Sc₂LaMg₉ (#12), titanium dopant on a scandium site (Ti_Sc), site fraction 1/6 by SevenNet-0 (machine-learned potential) => substitution energy E_sub 0.9 eV
In₃Rh₇ (#12), (100) surface, 13.7 Å thick film by PBEsol => surface energy σ 1.7 J m⁻²
H8CdCuO4Cl4 (P-1), neutral O vacancy (3-fold site), 36-atom cell, from the pure elements by MACE-MPA-0 (machine-learned potential) => defect formation energy 4.0 eV
BeLi₂Ge (#44) by HSE06 => cell volume per atom 12 A^3/atom